| Compound | Symmetry | System | Functional | Remark | Substitution energy [eV] |
|---|---|---|---|---|---|
| magnesium vanadium oxide (MgV2O4) | No. 141 | Pt substitutional on vanadium (Pt_V), 1 of 8 replaced | GGA-PBEsol | doubtful: the cell isn't fully relaxed | 5.8 |
| silver indium telluride (AgInTe2) | No. 122 | Sb substitutional on In (Sb_In), 1 of 10 replaced | vdW-DF | doubtful: it includes the strain energy of another functional's geometry | 1.3 |
| magnesium silicide (Mg2Si) | No. 225 | In substitutional on Mg (In_Mg), 1 of 16 replaced | GGA-PBEsol | doubtful | 0.7 |
| Heusler TiCu2Al | - | Cd substitutional on Al (Cd_Al), 1 of 8 replaced | HSE | - | 0.9 |
| Be-Hf compound Be17Hf2 | No. 166 | Ti substitutional on Hf (Ti_Hf), 1 of 4 replaced | MACE-MPA-0 (machine-learned potential) | - | 0.3 |
| Ta-Fe-Pt compound TaFePt2 | No. 123 | Mo substitutional on Fe (Mo_Fe), 1 of 8 replaced | GGA-PBEsol | - | 0.1 |
| RbGaPH | No. 156 | Ba substitutional on Rb (Ba_Rb), 1 of 9 replaced | r²SCAN+SOC | - | 0.1 |
| Ga4Al2N3P3 | No. 3 | Sn substitutional on P (Sn_P) (next to 4 Ga), 1 of 6 replaced | HSE | doubtful: it includes the strain energy of another functional's geometry | 3.3 |
| Nb-Mn-Pt compound NbMnPt14 | No. 123 | Al substitutional on Pt (Al_Pt) (site 1 of 5), 1 of 28 replaced | GGA-PBEsol | - | -2.7 |
| Ba2P7Br | No. 11 | As substitutional on P (As_P) (site 5 of 5), 1 of 28 replaced | GGA-PBEsol | doubtful: the cell isn't fully relaxed | 0.3 |
| tantalum molybdenum silicide (TaMoSi) | No. 189 | Sb substitutional on Si (Sb_Si) (6-fold site), 1 of 9 replaced | r²SCAN | - | 3.2 |
| zinc tungsten oxide (Zn2WO4) | No. 15 | In substitutional on Zn (In_Zn), 1 of 8 replaced | HSE | - | 1.0 |
| Zr-Ni-Cu-Al compound ZrNiCuAl | No. 216 | Ag substitutional on Cu (Ag_Cu), 1 of 8 replaced | PET-OMat-S (machine-learned potential) | - | 0.7 |
| Fe-Co compound Fe2Co | No. 187 | Pd substitutional on Co (Pd_Co), 1 of 18 replaced | r²SCAN+rVV10 | doubtful: the cells may be in different spin or electronic states, so their differences needn't come from the stated change | -24.0 |
| stannite-type Cu2HgSnTe4 | - | Mg substitutional on Hg (Mg_Hg), 1 of 4 replaced | r²SCAN+rVV10 | - | -1.5 |
| LaRh6Se8 | R-3 | N substituting for Se (3-fold site), 1 in 16 | GGA-PBEsol | - | 1.5 |
| titanium niobium chromium antimonide (Ti8Nb2CrSb5) | No. 5 | Sn substitutional on Sb (Sn_Sb) (next to 2 Nb and 8 Ti), 1 of 10 replaced | PET-OMat-S (machine-learned potential) | - | 0.4 |
| wurtzite InAs | - | Cu substitutional on In (Cu_In), 1 of 18 replaced | HSE | doubtful: it includes the strain energy of another functional's geometry | 2.3 |
| AlB2-type ScB2 | P6/mmm | Ba substituting for Sc, 1 in 8 | PET-OMAD-S (machine-learned potential) | - | 6.9 |
| scheelite ScVO4 | - | Na substituting for Sc, 1 in 4 | HSE | - | 9.3 |
| Y-Co-Cu compound Y6CoCu5 | No. 12 | Li substitutional on Cu (Li_Cu) (site 2 of 3), 1 of 10 replaced | r²SCAN | - | 0.6 |
| zirconium cobalt silicide (ZrCoSi) | No. 62 | Ga substitutional on Si (Ga_Si), 1 of 8 replaced | HSE | - | 1.1 |
| tantalum palladium sulfide (Ta2PdS6) | No. 12 | Br substitutional on S (Br_S) (site 2 of 3), 1 of 18 replaced | PET-OMAD-S (machine-learned potential) | doubtful: it includes the strain energy of another functional's geometry | 0.1 |
| rubidium silver mercury selenide (RbAgHgSe2) | No. 12 | Cd substitutional on Ag (Cd_Ag), 1 of 6 replaced | GGA-PBEsol | - | -0.2 |